DFT results

[DFT (r2SCAN)] FeIr3 [Pm-3m], (100) surface, ending in 2 Ir over FeIr: work function = 5.31 eV
[DFT (r2SCAN)] HfSiO4 [I41/amd], F on O's site next to a vacancy of Hf (remark: the host may rearrange around F_O–v_Hf(+1)): charge-state transition level (+/−) referenced to the VBM = 0.52 eV
[r²SCAN+rVV10 with HSE06 band edges] TlLuTe2 [R-3m], Zr on Lu's site, in the growth that favours it most: formation energy with the Fermi level at midgap = 0.47 eV
[DFT (r2SCAN)] BaZnTe2O7 [Ama2], neutral Ba vacancy, Ba-rich: defect formation energy without geometry optimisation = 11.72 eV
[r²SCAN with HSE06 band edges] MgBeSe2 [I-42d], Se vacancy (remark: further charges may be stable): emission bandwidth at 300 K for electron capture by a center of charge +2 = 0.56 eV
[hybrid DFT (HSE06)] AgIn3P2Te2 [P-4m2], C_P center: charge-state transition level (0/−) referenced to the VBM = 0.05 eV, charge-state transition level (0/−) under the CBM = 0.68 eV
[hybrid DFT (HSE06)] Ca2MgMoO6 [P21/c], (001) surface, ending in Ca2O2 over 2 O, from the bulk band edges: conduction band minimum below the vacuum level = 2.12 eV
[r²SCAN with HSE06 band edges] strontium lanthanum gallium oxide SrLaGa3O7 [Cmm2], H_i center: charge-state transition level (+/−) referenced to the VBM = 3.69 eV, charge-state transition level (+/−) under the CBM = 1.35 eV
[DFT (r2SCAN)] manganese iron silicide MnFeSi [P-62m], (10-10) surface, terminated by Mn over Si: change in distance of the outermost Mn atoms from the slab midplane on relaxation = -0.09 Å
[hybrid DFT (HSE06)] cadmium zinc selenide CdZnSe2 [I-42d], Cd_i center (remark: further charges may be stable): charge-state transition level (2+/+) referenced to the VBM = 1.83 eV, charge-state transition level (2+/+) under the CBM = 0.07 eV, charge-state transition level (+/0) referenced to the VBM = 1.88 eV, charge-state transition level (+/0) under the CBM = 0.02 eV
[r²SCAN with HSE06 band edges] magnesium cadmium oxide MgCdO2 [Cm], O_i center: ZPL position for electron capture by a center of charge +1 = 1.71 eV, relaxation energy E_rel (electron capture, initial charge +1) = 1.26 eV
[DD-RSH-CAM] 2H-YCuO2, H_i center: charge-state transition level (+/0) referenced to the VBM = 2.31 eV, charge-state transition level (+/0) under the CBM = 2.70 eV, charge-state transition level (0/−) referenced to the VBM = 2.97 eV, charge-state transition level (0/−) under the CBM = 2.04 eV
[DFT (r2SCAN)] palladium(II) sulfate(001) surface [C2/c], terminated by half a plane of Pd over O: unoccupied surface-state depth (E_c − E_ss) = 0.66 eV, mean in-plane tensile surface stress = 0.7 N/m
[r²SCAN with HSE06 band edges] SrY2Si3O10 [P-1], Y on Sr's site: charge-state transition level (−/2−) referenced to the VBM = 6.61 eV, charge-state transition level (−/2−) under the CBM = 0.20 eV, charge-state transition level (2−/3−) referenced to the VBM = 6.76 eV, charge-state transition level (2−/3−) under the CBM = 0.06 eV
[DFT (r2SCAN)] CsBC3BrF9(110) surface [P213], terminated by F (out of CF) over half a plane of F, half a plane of F, half a plane of F, F, C (out of CF) and C: height of occupied surface states above the valence-band maximum (VBM) = 0.50 eV, unoccupied surface-state depth (E_c − E_ss) = 0.11 eV, mean in-plane tensile surface stress = 0.0 N/m
[r²SCAN with HSE06 band edges] LaGaOS2 [Pbcm], Va_S center, crystallographic site 4d, (x, y, z) = (0.34, 0.51, 0.25) (remark: further charges may be stable): emission bandwidth at 300 K for electron capture by a center of charge +1 = 0.52 eV
[DFT (r2SCAN)] sinoite (disilicon dinitride oxide), C_N-B_Si pair (remark: B_Si–C_N(+2) has rearranged away from the named sites; the host may rearrange around B_Si–C_N(+2); B_Si–C_N can rearrange into a lower defect): charge-state transition level (2+/0) referenced to the VBM = 0.23 eV
[r²SCAN+rVV10 with HSE06 band edges] Mg2Cd3TeS4 [I-4m2], Li_Mg center, optimal growth conditions for forming the defect: formation energy with the Fermi level at midgap = -0.01 eV
[hybrid DFT (HSE06)] bulk 2H-molybdenum(IV) sulfide [P63/mmc], nitrogen diffusing interstitially, neutral charge state, unpaired electrons: 1: migration barrier within the (0 0 1) plane = 2.30 eV
[DFT (r2SCAN)] scandium vanadium phosphide ScVP [P4/nmm], (100) surface, terminated by ScVP over ScVP: mean in-plane tensile surface stress = 2.1 N/m
[r²SCAN+rVV10] Mg0.371Cd0.629Te [F-43m], randomly mixed alloy: heat of formation = -0.70 eV per atom
[DFT (r2SCAN)] W-Mo compound WMo3 [Fm-3m], (110) surface, terminated by WMo3 over WMo3: surface energy γ = 3.15 J/m²
[r²SCAN+U] Cs2Ni(NO3)4(010) surface [P-1], terminated by half a plane of O over half a plane of O, half a plane of O, N, half a plane of O and N, from the bulk band edges: conduction band minimum below the vacuum level = 3.81 eV
[r²SCAN+rVV10 with HSE06 band edges] Tl2TeO3 [P21/c], Cr on Te's site: charge-state transition level (2+/+) referenced to the VBM = 1.28 eV, charge-state transition level (2+/+) under the CBM = 1.82 eV, charge-state transition level (+/0) referenced to the VBM = 1.85 eV, charge-state transition level (+/0) under the CBM = 1.24 eV, charge-state transition level (0/−) referenced to the VBM = 2.06 eV, charge-state transition level (0/−) under the CBM = 1.03 eV